Q: What does r²SCAN give for Sn (space group I4_1/amd, No. 141)?
A: The ε1 at 633 nm is -37 and the imaginary part of the dielectric constant at a wavelength of 633 nm is 21.